Calculated properties

Crystal & System & Theory & Remark & Distance from a replaced site to the nearest atom of the rest of the film [Å] \\
\hline
Ni & (111) surface slab, thickness ~10 Å, Au replacing the outermost Ni atoms & DFT (PBE) & doubtful & 2.907 \\
V$_4$Ta & (110) surface slab, ≈8-Å-thick layer, film plane {321} in the underlying cubic frame, outermost V exchanged for Nb & DFT (PBE) & doubtful & 2.464 \\
Sb & (10$\bar{1}$1) surface slab, thickness ~11 Å, Bi replacing the outermost Sb atoms & DFT (PBE) & doubtful: a label or description may not fit the structure that was computed & 3.024 \\
AuAg3 & (0001) film, about 7 Å thick, with Cu for the outermost Ag & DFT (PBE) & doubtful & 2.688 \\